(111)-oriented Y6Al2C surface (Fm-3m, #225), 16.6 Å thick film by HSE06 → near-Fermi-level density of states (DOS, window half-width ≈ 0.2 eV) 0.530 states/eV per atom
(010)-oriented ZrTi3N2 surface (Amm2, #38), 10.4 Å thick film by LDA → near-Fermi-level density of states (DOS, window half-width ≈ 0.2 eV) 0.783 states/eV per atom
RbO2 (C2/c), (010) surface, 4.5 Å film by LDA → near-Fermi-level density of states (DOS, window half-width ≈ 0.2 eV) 1.660 states/eV per atom
(11-20)-oriented Sc2SbS surface (R3m, #160), 3.7 Å thick film by PBEsol → near-Fermi-level density of states (DOS, window half-width ≈ 0.2 eV) 0.644 states/eV per atom
(001)-oriented YRe4Si2 surface (P4_2/mnm, #136), 10.3 Å thick film by HSE06 → near-Fermi-level density of states (DOS, window half-width ≈ 0.2 eV) 0.346 states/eV per atom
(110)-oriented VCr8 surface (I4/mmm, #139), 12.0 Å thick film by r²SCAN → near-Fermi-level density of states (DOS, window half-width ≈ 0.2 eV) 0.708 states/eV per atom
(100)-oriented LaRhSn2 surface (Cmcm, #63), 9.0 Å thick film by HSE06 → near-Fermi-level density of states (DOS, window half-width ≈ 0.2 eV) 0.550 states/eV per atom
(100)-oriented Cu2SnTe3 surface (Imm2, #44), 6.5 Å thick film by r2SCAN+SOC → near-Fermi-level density of states (DOS, window half-width ≈ 0.2 eV) 0.334 states/eV per atom
Sc4RhPd3 (P4/mmm), (110) surface, 6.8 Å film by r²SCAN (remark: doubtful) → near-Fermi-level density of states (DOS, window half-width ≈ 0.2 eV) 0.671 states/eV per atom
(10-10)-oriented Nb2Co3Sn surface (P6_3/mmc, #194), 12.9 Å thick film by HSE06 → near-Fermi-level density of states (DOS, window half-width ≈ 0.2 eV) 0.619 states/eV per atom
(10-10)-oriented CuAuO2 surface (P6_3/mmc, #194), 10.3 Å thick film by HSE06 → near-Fermi-level density of states (DOS, window half-width ≈ 0.2 eV) 0.198 states/eV per atom, spin polarisation of the electronic states near the Fermi level 27.63 %, max. atomic spin moment ms 0.488 μB
(11-20)-oriented CsMoTeO6 surface (P312, #149), 5.4 Å thick film by PBEsol (remark: doubtful) → near-Fermi-level density of states (DOS, window half-width ≈ 0.2 eV) 0.034 states/eV per atom
(100)-oriented Sc2MoGa5 surface (I4mm, #107), 6.1 Å thick film by r²SCAN → near-Fermi-level density of states (DOS, window half-width ≈ 0.2 eV) 0.601 states/eV per atom
(100)-oriented CuZn3Ga surface (Cmcm, #63), 6.4 Å thick film by r²SCAN (remark: doubtful) → near-Fermi-level density of states (DOS, window half-width ≈ 0.2 eV) 0.367 states/eV per atom
(110)-oriented W3GeSi5 surface (I4mm, #107), 4.6 Å thick film by r2SCAN+SOC → near-Fermi-level density of states (DOS, window half-width ≈ 0.2 eV) 0.672 states/eV per atom
Sc3PdAl3Si2 (P-62m), (10-10) surface, 5.7 Å film by PBEsol → near-Fermi-level density of states (DOS, window half-width ≈ 0.2 eV) 0.419 states/eV per atom
(010)-oriented Ca2AlSi surface (Amm2, #38), 11.1 Å thick film by r2SCAN+D3(BJ)-ATM → near-Fermi-level density of states (DOS, window half-width ≈ 0.2 eV) 0.389 states/eV per atom
Pd2AuCu2, (001) film, about 9 Å thick ({110} on the underlying tetragonal axes), with Pt for the outermost Pd by HSEsol → near-Fermi-level density of states (DOS, window half-width ≈ 0.2 eV) 0.286 states/eV per atom
(100)-oriented Cu5Sn surface (Cmmm, #65), 3.8 Å thick film by r²SCAN → near-Fermi-level density of states (DOS, window half-width ≈ 0.2 eV) 0.308 states/eV per atom
(110)-oriented TiAgZnIn surface (P4mm, #99), 4.2 Å thick film by r2SCAN+SOC → near-Fermi-level density of states (DOS, window half-width ≈ 0.2 eV) 0.939 states/eV per atom
NbCr2Se6 (C2/m) by r2SCAN-L → near-Fermi-level density of states (DOS, window half-width ≈ 0.2 eV) 0.372 states/eV per atom, spin polarisation of the electronic states near the Fermi level 48.39 %, max. atomic spin moment ms 2.784 μB
Ta2NbAl2 (P4/mbm), (100) surface, 13.9 Å film by HSE06 → near-Fermi-level density of states (DOS, window half-width ≈ 0.2 eV) 0.444 states/eV per atom
(010)-oriented Ta5Mo surface (Cmmm, #65), 13.8 Å thick film by r2SCAN+rVV10+SOC → near-Fermi-level density of states (DOS, window half-width ≈ 0.2 eV) 1.190 states/eV per atom
LaPdIn (P-62m, #189) by r2SCAN+SOC → near-Fermi-level density of states (DOS, window half-width ≈ 0.2 eV) 0.770 states/eV per atom
Co2PtNi4 (Imm2), (010) surface, 8.7 Å film by PBEsol → near-Fermi-level density of states (DOS, window half-width ≈ 0.2 eV) 1.349 states/eV per atom, spin polarisation of the electronic states near the Fermi level -71.50 %, max. atomic spin moment ms 1.943 μB
Rh4NiIn5 (P4/mmm), (110) surface, 6.6 Å film by HSE06 (remark: doubtful) → near-Fermi-level density of states (DOS, window half-width ≈ 0.2 eV) 0.354 states/eV per atom
Pt, (10-10) slab, t ≈ 10 Å, outermost Pt atoms replaced with Ir by HSE06 (remark: doubtful) → near-Fermi-level density of states (DOS, window half-width ≈ 0.2 eV) 1.019 states/eV per atom
(110)-oriented Fe3Co2Ni3 surface (P4mm, #99), 3.4 Å thick film by GAM → near-Fermi-level density of states (DOS, window half-width ≈ 0.2 eV) 1.133 states/eV per atom, spin polarisation of the electronic states near the Fermi level -81.70 %, max. atomic spin moment ms 3.073 μB
HfPtNiIn (F-43m, #216) by HISS+SOC → near-Fermi-level density of states (DOS, window half-width ≈ 0.2 eV) 0.417 states/eV per atom, average vF 5.748 10⁵ m/s
Nb2CoNi3 (P63/mmc), (10-10) surface, 8.2 Å film by r²SCAN → near-Fermi-level density of states (DOS, window half-width ≈ 0.2 eV) 0.858 states/eV per atom, spin polarisation of the electronic states near the Fermi level -20.70 %, max. atomic spin moment ms 1.742 μB
(110)-oriented Sn surface (Pa-3, #205), 6.4 Å thick film by r²SCAN (remark: doubtful) → near-Fermi-level density of states (DOS, window half-width ≈ 0.2 eV) 0.538 states/eV per atom
(110)-oriented Sc4Zr surface (I4/m, #87), 15.2 Å thick film by r2SCAN+SOC → near-Fermi-level density of states (DOS, window half-width ≈ 0.2 eV) 1.401 states/eV per atom